4H-SiC, titanium in an interstitial position (Ti_i), 4H polytype, charge +1, spin 3/2, about C3v symmetry, nucleus: C with 4 Si at 1.79 to 1.89 Å, 4.0 Å from the atom with the most spin, mean of 3 alike / DD-PBE0 on HSE06 geometries / isotropic HFCC for ¹³C: 3.80 MHz / ¹³C anisotropic hyperfine parameter b (A∥ = a + 2b): 0.56 MHz / Voronoi spin population of the atom: 0.013 electrons